Computed values

When a K-for-Sr substitution (K_Sr) in strontium scandium oxide SrSc2O4 (Cmcm, no. 63) (1 out of 6) is calculated with HSE06, the substitution energy is 4.99 eV.

We ran OFR2 on a Bi-for-Si substitution (Bi_Si) in wurtz-stannite CdAg2SiS4 (1 out of 4) (remark: doubtful: it includes the strain energy of another functional's geometry) and found that its substitution energy is 2.49 eV.

We ran HSE06 on a Ta-for-Zn substitution (Ta_Zn) in wurtzite ZnS (P63mc, no. 186) (1 out of 18) (remark: doubtful: it includes the strain energy of another functional's geometry) and found that its substitution energy is 3.61 eV.

When a Fe-for-Ni substitution (Fe_Ni) in Ni-Ga compound Ni3Ga7 (Im-3m, no. 229) (1 out of 12) is calculated with PBEsol, the substitution energy is 1.14 eV.

We ran PBEsol on a Ta-for-Ge substitution (Ta_Ge) (4-fold site) in gamma-Ge3N4 (1 out of 12) and found that its substitution energy is -0.68 eV.

We ran vdW-DF-C09 on a Te-for-Se substitution (Te_Se) (site 1 of 3) in magnesium zirconium selenide MgZr4Se8 (C2/m, no. 12) (1 out of 16) (remark: doubtful: it includes the strain energy of another functional's geometry) and found that its substitution energy is 0.92 eV.

When a Sn-for-Bi substitution (Sn_Bi) in bismuth chromium sulfide BiCrS3 (P-1, no. 2) (1 out of 6) is calculated with r2SCAN (remark: doubtful: it includes the strain energy of another functional's geometry), the substitution energy is -0.13 eV.

We ran PBEsol on a Pb-for-Ga substitution (Pb_Ga) (next to 4 Sb) in AlGa3AsSb3 (Pmm2, no. 25) (1 out of 12) and found that its substitution energy is 1.34 eV.

We ran PET-OMat-S (machine-learned potential) on Ga substituting for Si in BeSiSb2 (I-42d) (1 in 8) and found that its substitution energy is -0.32 eV.

We ran MACE-MPA-0 (machine-learned potential) on O substituting for S in Cu2ZnSnS4 (I-4) (1 in 16) and found that its substitution energy is -0.82 eV.

When Au substituting for Si in SrSiO3 (Pm-3m) (1 in 8) is calculated with r2SCAN, the substitution energy is 10.72 eV.

We ran r2SCAN on a Fe-for-Mo substitution (Fe_Mo) in magnesium molybdenum nitride MgMoN2 (P63/mmc, no. 194) (1 out of 8) and found that its substitution energy is 3.89 eV.